Crystal & Symmetry & Case & Method & Remark & Result \\
\hline
third intermediate in the aqueous cleavage of the Si-O bond of Si(OSiH3)2(O⁻)-OSiH3 (a cluster model of SiO2 in an alkali) by acid hydrolysis with H3O⁺ & - & 3 further explicit waters, etchant at 1 mol/L, associative path; at this point: adduct & ωB97M-V/SMD//B3LYP-D4 & - & Si-O WBO (bond to leaving group) 0.32; IAO atomic charge at the Si centre 1.88 e; IAO partial charge of the leaving oxygen atom -0.85 e \\
hafnium orthosilicate (HfSiO$_{4}$) & I4$_{1}$/amd & Si-site B complexed with O-site F (B$_\text{Si}$–F$_\text{O}$), charge -1, spin 1/2, about Cs symmetry, nucleus: O with 1 Si at 1.65 Å and 2 Hf at 2.10 to 2.11 Å, 2.66 Å from the atom with the most spin & PBEsol on HSE06 geometries & this charge is never the stable one & ¹⁷O A$_{iso}$ -60.0 MHz; anisotropic part b of the ¹⁷O hyperfine interaction (A∥ = a$_{iso}$ + 2b) -6.57 MHz; C$_{Q}$(¹⁷O) -2.27 MHz; Voronoi spin population of the atom 0.053 electrons \\